Nb5Sb4 (I4/m): theory against experiment

### Band gap
| source | value | notes |
|---|---|---|
| DFT-PBE | 0.00 eV | calculated |
| DFT-PBEsol | 0.00 eV | calculated |
| vdW-DF3-opt2 | 0.00 eV | calculated |
| DFT (r2SCAN) | 0.00 eV | calculated |
| r2SCAN+rVV10 | 0.00 eV | calculated |
| experiment | 0 eV | a metal, no gap |

### Lattice constant a
| source | value | notes |
|---|---|---|
| DFT-PBE | 10.4 Å | calculated |
| experiment | 10.314 Å | Ti5Te4 type |

### Superconducting temperature
| source | value | notes |
|---|---|---|
| anisotropic Eliashberg theory in r2SCAN | 0.2 K | calculated |
| r2SCAN, by Allen and Dynes formula | 0.16 K | calculated |
| PBEsol with spin–orbit coupling | 0 K | calculated |
| r2SCAN, by McMillan's formula | 0.16 K | calculated |
| DFT (r2SCAN) | 0.13 K | calculated |
| isotropic Eliashberg theory in r2SCAN | 0.1 K | calculated |
| experiment | 8.6 K | - |